With r2SCAN, we obtain for TaNb2Ir3 (space group P4/mmm) a reflectivity (450 nm) of 59 %, a reflectivity (550 nm) of 55 %, a reflectivity (633 nm) of 49 % and a reflectivity (650 nm) of 48 %.